With LAK, we obtain for ZrSiC2 [R3m] (at 2.5 GPa) an average electron effective mass of 0.74 m_0. Calculations on sulvanite copper niobium sulfide with DFT-PBE yield an average electron effective mass of 1.26 m_0. Calculations on ordered Cs1.5Rb0.5LiInBr6 [R3m] with rev-vdW-DF2 yield an average electron effective mass of 0.51 m_0. With DFT-PBEsol, we obtain for Sc2In3AlN6 [Pm] (-1% uniaxial strain along [100]) an average electron effective mass of 0.46 m_0. Calculations on ordered Mg0.2Zn0.8O [R-3m] with r²SCAN+D3(BJ) yield an average electron effective mass of 0.25 m_0. With DFT (LDA), we obtain for a freestanding sheet of ZrHfSeS3O2 an average electron effective mass of 0.79 m_0. Calculations on LiBiI4 [Imma] (-0.5% biaxial strain in the (001) plane) with PBE+D3(BJ) yield an average electron effective mass of 0.37 m_0. Calculations on CdSnO2 [P4mm] (on the lattice of SnZnO2) with PBE+D3(BJ) yield an average electron effective mass of 0.34 m_0. With DFT (LDA), we obtain for ordered Sc0.5In0.5N [P4/mmm] (+1% uniaxial strain along [110], other dimensions held) (remark: doubtful) an average electron effective mass of 0.22 m_0. Calculations on GaBP2 [P3m1] with vdW-DF-C09 yield an average electron effective mass of 0.31 m_0. Calculations on Zr2PbBaO6 [I4mm] (+0.5% uniaxial strain along [100]) with DFT-PBEsol yield an average electron effective mass of 0.57 m_0. Calculations on SnNaP [P6_3mc] with RPBE yield an average electron effective mass of 0.28 m_0. With DFT-PBE, we obtain for TiSiO4 (titanium orthosilicate) [P6_3] (at 12 GPa) (remark: doubtful) an average electron effective mass of 3.51 m_0. With DFT-PBE, we obtain for a freestanding sheet of ScBi2SbTe6 (remark: doubtful) an average electron effective mass of 0.24 m_0. Calculations on ordered Sn0.5Si0.5O2 [I4_1md] (+1% uniaxial strain along [001], other dimensions held) with PBE+D3(BJ) yield an average electron effective mass of 0.25 m_0. With DFT-r2SCAN, we obtain for SnCdGe2O7 [C2] (-2% uniaxial strain along [100]) an average electron effective mass of 0.27 m_0.